DFT results

Calculations on vacancy-mediated migration of Ga in cubic AlOs [Pm3̄m, no. 221] (on Os's site, paired with a vacancy of Os) with PBEsol on r2SCAN geometries (remark: not checked against measurements; an upper bound; activation energies built on it missed their lab check) yield a migration barrier in all three dimensions of 3.18 eV and a maximum saddle-point energy of the dopant-moving jumps, with the lowest dopant–vacancy pair as zero of 2.40 eV.